Task: estimate the harmonic transition-state theory on r²SCAN+rVV10//rev-vdW-DF2 result for the reaction Rh(cod)(Cp)* + H* → Rh(cod)* + CpH* on Rh(111) precovered with 10.2 H per nm² (1.57 nm² cell, cod: 1,5-cyclooctadiene) (remark: the same calculation in rev-vdW-DF2 missed its lab check on clean surfaces' barriers; a lower path may have been missed; only an estimate, as no saddle converged; the slab's lower magnetic state isn't used; may be too fast, as any rise to the separated fragments isn't counted).
Answer: log10 of the forward rate constant in s⁻¹ (200 °C, per site at unit coverages) 2.2, log10 of the forward rate constant in s⁻¹ (300 °C, per site at unit coverages) 4.0 and log10 of the forward rate constant in s⁻¹ (400 °C, per site at unit coverages) 5.3